DFT results

Within LAK on r2SCAN geometries, a Zn atom (bonded to 4 O; 2.53 Å from the defect) at interstitial H (charge +1; as a hydroxyl; nearest metals Zn at 2.5 Å, Zn at 2.5 Å, In at 2.6 Å, Zn at 2.7 Å and Ga at 3.1 Å) in InGaZnO4 (amorphous) (remark: such values missed their lab check; a learned potential made the glass; includes a lasting rearrangement of the glass; the sign means little, as η is near 1) is found to have a zinc-67 quadrupolar coupling C_Q of -28.6 MHz.